| Compound | Space group | Case | Functional | Mean NN distance [Å] | Geometric slab thickness excluding atomic radii [Å] | Shortest nearest-neighbor distance [Å] |
|---|---|---|---|---|---|---|
| cubic BaF6Si (001) surface | No. 225 | 12.8 Å film | HSE06 | 1.796 | 11.86 | 1.631 |